Simulation summary

According to r2SCAN-D4/SMD//B3LYP-D4 with 12 explicit outer waters, the aqueous equilibrium [TiO(H2O)5]²⁺ + C6H6O3 ⇌ [Ti(C6H5O3)(OH)(H2O)3]²⁺ + 2 H2O (ligand, in any protonation state: maltolate) (remark: not checked against measurements, and ωB97M-V/SMD's mean absolute error on binding constants is 2.5 log units) has a log10 of the equilibrium constant at 25 °C of 9.5.
According to HSE06 on r2SCAN geometries, an O atom (bonded to 2 In, 1 Ga and 1 Zn; 3.65 Å from the defect) at interstitial H (charge +1; as a hydroxyl; nearest metals In at 2.6 Å, In at 2.6 Å, In at 2.6 Å, Ga at 2.7 Å and In at 2.8 Å) in amorphous indium gallium zinc oxide with an atomic ratio of In:Ga:Zn = 3:1:1 (remark: such values missed their lab check; a learned potential made the glass; includes a lasting rearrangement of the glass) has a quadrupole coupling C_Q of ¹⁷O of 2.28 MHz.
At the r²SCAN level, a Zn atom (bonded to 4 O and 1 H; to 4 O without the defect; 2.21 Å from the defect) at an O vacancy holding one H (charge -1; as H on metal; the missing O was bonded to 1 In, 1 Ga and 2 Zn; nearest metals Ga at 1.7 Å, Zn at 1.9 Å, In at 2.1 Å, Zn at 2.2 Å and Zn at 3.4 Å) in amorphous InGaZnO4 (cooled at 270 K/ps) (remark: not checked against measurements; a learned potential made the glass; metals trap two of the electrons, and in HSE06 such forms are almost never as stable as charge +1; without the cell's charged background, about 0.2 eV higher per unit of positive charge; with the core hole its sign may differ) shows an initial-state Zn 1s binding-energy shift (relative to its element's mean in the defect-free film) of -0.38 eV and an initial-state Zn 1s binding-energy shift (relative to the same atom without the defect) of -0.17 eV.
At the optB88-vdW//rev-vdW-DF2 level, H2O adsorbed on a (211) rhodium surface already carrying 1.7 acetylacetonate groups per square nanometer (1.78 nm² cell, acac: acetylacetonate) (remark: the same calculation in rev-vdW-DF2 missed its lab check on clean surfaces; the clean surface's cell may differ in width) shows a change in adsorption energy from the clean surface (positive if weaker) of -0.23 eV.
At the harmonic transition-state theory on rev-vdW-DF2 level, the reaction Mo(PhMe)2* + O* → Mo(PhMe)* + cyclo[C(CH3)(O)CHCHCHCHCH]* on Mo(110) (remark: this method missed its lab check on barriers; an adsorbate's ring lies on the surface, and has nearly left its metal; the path may rise further; only an estimate, as no saddle converged) shows a log10 of the backward rate constant in s⁻¹ (300 °C, per site at unit coverages) of -10.9.
At the LAK on r2SCAN geometries level, GaSb (F-43m) with a substitutional carbon concentration of 1.1×10²¹ cm⁻³ (6.25% of the antimony sublattice) (periodic array of neutral dopants, at the undoped r2SCAN+rVV10 lattice, no spin-orbit coupling) (remark: not checked against measurements) shows a shift on doping of the lowest level into which the conduction band edge splits of -0.465 eV, a spectral weight of the lowest level into which the conduction band edge splits of 79 %, a shift on doping of the second-lowest level into which the conduction band edge splits of 1.408 eV and a spectral weight of the second-lowest level into which the conduction band edge splits of 11 %.
According to ωB97M-V/C-PCM//B3LYP-D4, Si-Si oxidation in Si(OH)3-Si(GeH3)3 (SiGe model cluster) by H2O2(aq) (3 further explicit waters, etchant at 1 mol/L, multistep oxidation) (remark: this method missed its lab check) has a Gibbs energy barrier at 25 °C (largest rise from the reactants or any minimum reached first) of 106.7 kJ/mol and a log10 of the Eyring rate per bond in s⁻¹ (25 °C, 1 mol/L of etchant) of -5.9.
According to rev-vdW-DF2, the band of the Si-N stretch of NH2 bonded to Si (3 modes per cell) at the reacting site after the step N-H* + MoO2Cl2 → N-MoO2Cl* + HCl on Si(100)-(2×1) surface made up of H–Si–Si–NH2 dimers with all NH2 groups on one side of the row (1.2 nm² cell) (remark: the product may have lower forms) has a mean length of the stretching bonds of 1.759 Å.
At the r²SCAN level, an O atom (bonded to 4 In; 3.90 Å from the defect) at an O vacancy (charge +2; the missing O was bonded to 3 In; nearest metals In at 2.1 Å, In at 2.1 Å, In at 2.7 Å, Zn at 3.0 Å and In at 3.8 Å) in amorphous In-Zn-O with In:Zn = 5:1 (remark: such values missed their lab check; a learned potential made the glass) shows a quadrupole coupling C_Q of ¹⁷O of 2.33 MHz and a field-gradient asymmetry η of 0.83.
At the r²SCAN level, an In atom (bonded to 6 O; 3.93 Å from the defect) at an O vacancy (charge 0; the missing O was bonded to 3 Ga; nearest metals Ga at 1.5 Å, In at 2.2 Å, Ga at 2.8 Å, Ga at 2.9 Å and Ga at 3.4 Å) in amorphous In-Ga-O with In:Ga = 1:2 (remark: not checked against measurements; a learned potential made the glass; with the core hole its sign may differ) shows an initial-state In 1s binding-energy shift (relative to its element's mean in the defect-free film) of -0.57 eV and an initial-state In 1s binding-energy shift (relative to the same atom without the defect) of -0.24 eV.
At the ωB97M-V//r2SCAN+rVV10 level, the ligand transfer F* + SiCl4 → Cl* + SiFCl3, which hands Cl to a top In atom (originally bonded to 3 O and 3 F) on fluorinated bixbyite In2O3(111), with 3.4 F per nm² (1.78 nm² cell) (remark: r2SCAN+rVV10 missed its lab check on barriers; the reagent may bind far more strongly at the surface's O) shows an activation barrier (from the adsorbed state) of 0.76 eV and an overall barrier (largest rise from any state to a later one, desorption included) of 0.76 eV.
According to r2SCAN + a Boltzmann size-effect model, YCoSi2 (space group Cmcm) ((101) top surface, current along [10-1], single crystal with fully diffuse surfaces) (remark: not checked against measurements; its bulk resistivity comes from a calculation that missed its lab check) has a thin-film resistivity at 295 K (5 nm thick) of 28.3 μΩ cm, a thin-film resistivity at 295 K (10 nm thick) of 23.0 μΩ cm and a thin-film resistivity at 295 K (20 nm thick) of 20.3 μΩ cm.
At the HSE06 on r2SCAN geometries level, an O atom (bonded to 3 In; 3.56 Å from the defect) at interstitial H (charge -1; as H on metal; nearest metals Zn at 1.7 Å, In at 2.0 Å, Zn at 2.5 Å, In at 3.1 Å and In at 3.3 Å) in amorphous In-Zn-O with In:Zn = 2:1 (remark: such values missed their lab check; a learned potential made the glass; usually not the lowest form at this charge; includes a lasting rearrangement of the glass) shows a quadrupole coupling C_Q of ¹⁷O of 5.02 MHz.
At the transition-state theory with Eckart tunneling on PW6B95-D3(BJ)//ωB97X-D3(BJ) level, the gas-phase abstraction Co(Me-amd)2 + H → Co(CH3NC(CH3)NCH2)(Me-amd) + H2 (Me-amd: N,N'-dimethylacetamidinate) (remark: not checked against measurements; spin-contaminated; part of the path wasn't followed, so the barrier may be higher; overstated, as the saddle lies below the reactants) shows a log10 of the rate constant in cm³ molecule⁻¹ s⁻¹ (100 °C, high-pressure limit) of -9.2, a log10 of the rate constant in cm³ molecule⁻¹ s⁻¹ (200 °C, high-pressure limit) of -9.6, a log10 of the rate constant in cm³ molecule⁻¹ s⁻¹ (300 °C, high-pressure limit) of -9.9 and a log10 of the rate constant in cm³ molecule⁻¹ s⁻¹ (400 °C, high-pressure limit) of -10.2.
According to PBEsol, zinc impurity at the CSL Σ3 (112)[1-10] symmetric tilt boundary in face-centred cubic iridium (one solute atom per 0.72 nm²) (remark: only its sign in r2SCAN was checked against measurements) has a Rice-Wang change in the work of separation per solute atom (negative if embrittling) (solute at its most stable site on either fracture surface) of -1.21 eV.
At the LAK on r2SCAN geometries level, a Ga atom (bonded to 4 O; 3.96 Å from the defect) at an O vacancy with one H 4.1 Å away (charge +1; as H on metal; the missing O was bonded to 3 Ga; the metals nearest to the vacant site are Ga at 2.2 Å, Ga at 2.6 Å, Ga at 2.9 Å, Ga at 3.1 Å and Ga at 3.1 Å) in amorphous In-Ga-O with In:Ga = 1:5 (remark: such values missed their lab check; a learned potential made the glass) shows a quadrupole coupling C_Q of ⁷¹Ga of -18.3 MHz.